First-principles data

the (11-20) Cs2Mo3As3 surface (#187) (terminated by 2 As, with Cs beneath) was studied in r2SCAN+rVV10, where its outward relaxation of surface As atoms relative to the slab center equals 0.08 Å.